DFT results

Zn substituting for In (site 3 of 5) in In5AlN5As in P1 (1 in 10) was studied in DFT-r2SCAN, where its substitutional energy equals 0.54 eV.
Ni incorporated on the Nb sublattice (NiNb) (6-fold site) in Nb3Si2 in #127 (site fraction 1/18) was studied in DFT-PBEsol, where its substitutional energy equals 1.34 eV.
Vanadium incorporated on the Sn sublattice in ilmenite-type cadmium metastannate (site fraction 1/8) was studied in DFT-PBEsol, where its substitutional energy equals -1.59 eV.
Within DFT-r2SCAN, Au incorporated on the Ru sublattice (AuRu) in RuIr2Cu2Al4 in #5 (site fraction 1/4) is found to have a substitutional energy of 0.19 eV.
Ca incorporated on the Sc sublattice (CaSc) in Sc2InAlN4 in #65 (site fraction 1/8) was studied in DFT (LDA) (remark: doubtful: it includes the strain energy of another functional's geometry), where its substitutional energy equals 3.44 eV.
Br substituting for Se in a sheet of WMoS3Se (1 in 6) was studied in DFT-PBEsol (remark: doubtful), where its substitutional energy equals 1.29 eV.
K incorporated on the Sr sublattice (KSr) in SrLa2SnO6 in #148 (site fraction 1/4) was studied in r2SCAN+SOC, where its substitutional energy equals 5.00 eV.
As substituting for N (next to 6 Ta) in Ta2MoN3 in P-6m2 (1 in 12) was studied in PET-OMAD-S (machine-learned potential), where its substitutional energy equals 5.39 eV.
Nb incorporated on the Te sublattice (NbTe) in Sc2MnTeO8 in #65 (site fraction 1/4) was studied in DFT-HSE06, where its substitutional energy equals -3.75 eV.
Within DFT-PBEsol, Sb substituting for Ge in La3In4Ge in I4/mcm (1 in 4) is found to have a substitutional energy of -0.88 eV.
In incorporated on the Sn sublattice (InSn) in chalcopyrite cadmium tin arsenide (site fraction 1/8) was studied in BLYP (remark: doubtful: it includes the strain energy of another functional's geometry), where its substitutional energy equals 0.20 eV.
Within PET-OMat-S (machine-learned potential), Cd incorporated on the In sublattice (CdIn) in Hf6PdIn2 in #189 (site fraction 1/6) is found to have a substitutional energy of 0.67 eV.
Within r2SCAN+rVV10, Ni substituting for Cu (4-fold site) in Sr3Cu9Al2 in C2/m (1 in 18) is found to have a substitutional energy of -0.06 eV.
Se incorporated on the S sublattice (SeS) (site 1 of 3) in Ag2CdSiS4 in #31 (site fraction 1/16) was studied in PET-OMat-S (machine-learned potential), where its substitutional energy equals 0.26 eV.
Within DFT-r2SCAN, Mg incorporated on the Al sublattice (MgAl) in Ga2AlN2As in #44 (site fraction 1/5) is found to have a substitutional energy of -0.20 eV.
Bi incorporated on the Sb sublattice (BiSb) in CsSnSb in #156 (site fraction 1/9) was studied in DFT-HSE06 (remark: doubtful: it includes the strain energy of another functional's geometry), where its substitutional energy equals 0.21 eV.
Within MACE-MPA-0 (machine-learned potential), Ba incorporated on the Ca sublattice (BaCa) in Ca4Bi6O13 in #6 (site fraction 1/8) is found to have a substitutional energy of 0.97 eV.
Se substituting for As in Rb5AgAs2 in R-3m (1 in 8) was studied in DFT-PBEsol (remark: doubtful), where its substitutional energy equals -0.68 eV.
Within DFT-PBEsol, O incorporated on the B sublattice (OB) in Cr23C6-type Fe23B6 (site fraction 1/6) is found to have a substitutional energy of 0.36 eV.
Si incorporated on the Ge sublattice (SiGe) (4-fold site) in La2Au4GaGe3 in #21 (site fraction 1/9) was studied in DFT-r2SCAN, where its substitutional energy equals -0.03 eV.
Sb incorporated on the Se sublattice (SbSe) (2-fold site) in PtTeSe4 in #12 (site fraction 1/24) was studied in N12 (remark: doubtful: it includes the strain energy of another functional's geometry), where its substitutional energy equals -0.19 eV.
Within r2SCAN+rVV10, Fe incorporated on the In sublattice (FeIn) (site 5 of 6) in In8P5As3 in #8 (site fraction 1/16) is found to have a substitutional energy of 1.43 eV.
Within DFT-HSE06, Al incorporated on the Pt sublattice (AlPt) in Ca3Pt6PdB2 in #12 (site fraction 1/18) is found to have a substitutional energy of 0.56 eV.
Within DFT-HSE06, Hf incorporated on the Sc sublattice (HfSc) in ScRhAu2 in #139 (site fraction 1/9) is found to have a substitutional energy of -0.08 eV.
Nb incorporated on the vanadium sublattice (Nb(V)) in L12 VPt3 (site fraction 1/8) was studied in DFT-r2SCAN (remark: doubtful: it includes the strain energy of another functional's geometry), where its substitutional energy equals -0.64 eV.
Within r2SCAN+rVV10, Co incorporated on the Pt sublattice (CoPt) (next to 4 Cu and 8 Pt) in WPt6Cu in #123 (site fraction 1/24) is found to have a substitutional energy of 0.30 eV.
Sb incorporated on the Se sublattice (SbSe) (next to 3 Pt) in Sn3PtS6Se2 in #156 (site fraction 1/6) was studied in HSE06+D3(BJ) (remark: doubtful: it includes the strain energy of another functional's geometry), where its substitutional energy equals 1.19 eV.
Within DFT-r2SCAN, Ti incorporated on the Co sublattice (TiCo) in Mn2CoGa in #216 (site fraction 1/8) (remark: doubtful) is found to have a substitutional energy of 0.22 eV.
Ga incorporated on the In sublattice (GaIn) in indium monosulfide in #58 (site fraction 1/16) was studied in DFT-HSE06 (remark: doubtful: it includes the strain energy of another functional's geometry), where its substitutional energy equals -0.02 eV.
Within BEEF-vdW, In incorporated on the Al sublattice (InAl) (site 1 of 7) in GaAl7N7As in #6 (site fraction 1/14) is found to have a substitutional energy of 2.78 eV.
Within LAK, Pb incorporated on the Sn sublattice (PbSn) in Nb6IrSn in #200 (site fraction 1/4) (remark: doubtful: it includes the strain energy of another functional's geometry) is found to have a substitutional energy of 1.35 eV.
N incorporated on the C sublattice (NC) in Mo4InGeC2 in #187 (site fraction 1/8) was studied in DFT-r2SCAN, where its substitutional energy equals 0.09 eV.